Computed values

Formula & System & Theory & Remark & log10 of the high-pressure-limit rate constant (cm³ molecule⁻¹ s⁻¹) at 100 °C & log10 of the high-pressure-limit rate constant (cm³ molecule⁻¹ s⁻¹) at 200 °C & log10 of the high-pressure-limit rate constant (cm³ molecule⁻¹ s⁻¹) at 300 °C & log10 of the high-pressure-limit rate constant (cm³ molecule⁻¹ s⁻¹) at 400 °C \\
\hline
gas-phase ligand exchange between SiH$_{3}$N(CH$_{3}$)$_{2}$ and Zn(C$_{2}$H$_{5}$)$_{2}$ to give SiH$_{2}$(CH$_{2}$CH$_{3}$)(N(CH$_{3}$)$_{2}$) and ZnH(C$_{2}$H$_{5}$) & - & transition-state theory with Eckart tunneling on r2SCAN-D4//ωB97X-D3(BJ) & not checked against measurements & -27.6 & -25.2 & -23.7 & -22.6 \\
gas-phase conversion of ZrCl$_{4}$ to ZrCl$_{3}$I via protonolysis by HI with release of HCl & - & transition-state theory with Eckart tunneling on ωB97M-V//ωB97X-D3(BJ) & this method missed its lab check on rates & -18.8 & -17.5 & -16.6 & -16.0 \\
reaction of SiCl(CH$_{3}$)$_{3}$ with Si$_{2}$H$_{6}$ to form CH$_{3}$SiCl(CH$_{3}$)SiH$_{3}$ and SiH$_{3}$CH$_{3}$ in the gas phase & - & transition-state theory with Eckart tunneling on PW6B95-D3(BJ)//ωB97X-D3(BJ) & not checked against measurements & -59.6 & -50.3 & -44.2 & -39.9 \\
the gas-phase reaction HfCl4 + cyclo[NHSiH2NHSiH2] → Hf(cyclo[NSiH2NHSiH2])Cl3 + HCl & second reactant: a molecular model of a silazane ring of two Si; surface modeled: silicon nitride & transition-state theory with Eckart tunneling on r2SCAN-D4//ωB97X-D3(BJ) & not checked against measurements; a structure keeps a stray imaginary mode & -20.5 & -19.3 & -18.4 & -17.8 \\
gas-phase reaction TiCl4 + cyclo[CH2SiH2CH2SiH2] → Ti(CH2SiH2CH2SiH2Cl)Cl3 & second reactant: a molecular model of a carbosilane ring of two Si; surface modeled: a low-k organosilicate & transition-state theory with Eckart tunneling on ωB97M-V//ωB97X-D3(BJ) & not checked against measurements; another of the model's groups binds in the highest saddle, which may lie too low & -32.6 & -28.8 & -26.3 & -24.6 \\
insertion MoO$_{2}$Br$_{2}$(g) + SiH$_{2}$(g) → MoO$_{2}$(SiH$_{2}$Br)Br(g) & - & transition-state theory with Eckart tunneling on PW6B95-D3(BJ)//ωB97X-D3(BJ) & the same calculation in ωB97M-V missed its lab check on rates; in ωB97M-V at 300 °C it's limited by collisions, so only an upper bound; overstated, as the saddle lies below the reactants; may be far slower at low pressure & -9.4 & -9.3 & -9.3 & -9.2 \\
reaction of GeH$_{4}$ with Si$_{2}$H$_{6}$ to form GeH$_{3}$SiH$_{3}$ and SiH$_{4}$ in the gas phase & - & transition-state theory with Eckart tunneling on ωB97M-V//ωB97X-D3(BJ) & not checked against measurements & -54.0 & -45.1 & -39.3 & -35.2 \\
the gas-phase reaction Ru(chd)(CO)2 + B(OH)(OSiH3)2 → RuH(OB(OSiH3)2)(chd)(CO)2 & second reactant: a molecular model of boron's hydroxyl; surface modeled: silica; chd: 1,3-cyclohexadiene & transition-state theory with Eckart tunneling on ωB97M-V//ωB97X-D3(BJ) & not checked against measurements & -25.9 & -23.9 & -22.6 & -21.6 \\
abstraction SiH(CH$_{3}$)$_{3}$(g) + H(g) → SiH(CH$_{2}$)(CH$_{3}$)$_{2}$(g) + H$_{2}$(g) & - & transition-state theory with Eckart tunneling on ωB97M-V//ωB97X-D3(BJ) & - & -15.5 & -14.5 & -13.8 & -13.3 \\
reaction of ZrCl$_{4}$ with Si$_{2}$H$_{6}$ to form Zr(SiH$_{3}$)Cl$_{3}$ and SiH$_{3}$Cl in the gas phase & - & transition-state theory with Eckart tunneling on r2SCAN-D4//ωB97X-D3(BJ) & not checked against measurements & -35.3 & -30.9 & -27.9 & -25.8 \\
the gas-phase abstraction AlH(CH3)2 + OH → AlH(CH2)(CH3) + H2O & - & transition-state theory with Eckart tunneling on PW6B95-D3(BJ)//ωB97X-D3(BJ) & in ωB97M-V at 300 °C it's limited by collisions, so only an upper bound; overstated, as the saddle lies below the reactants; the pair may be trapped as a complex & -9.2 & -9.2 & -9.1 & -9.1 \\
ligand-exchange pathway from Ni(CH$_{2}$CHCH$_{2}$)$_{2}$ + Si$_{2}$H$_{6}$ to NiH(CH$_{2}$CHCH$_{2}$) + CH$_{2}$CHCH$_{2}$SiH$_{2}$SiH$_{3}$ in the gas phase & - & transition-state theory with Eckart tunneling on PBE0-D3(BJ)//ωB97X-D3(BJ) & not checked against measurements & -26.8 & -22.6 & -20.3 & -19.2 \\